{"formula": "Ca6MgTl", "sg": "R-3m", "case": "-1.5% biaxial strain in the (0001) plane", "xc": "DFT-r2SCAN", "lattice constant a [Å]": 5.715, "lattice constant c [Å]": 28.53, "density [g/cm³]": 2.897, "mean distance to the nearest neighbour [Å]": 3.470, "shortest distance from Tl to its first shell of neighbours [Å]": 3.479, "longest distance from Tl to its first shell of neighbours [Å]": 3.499}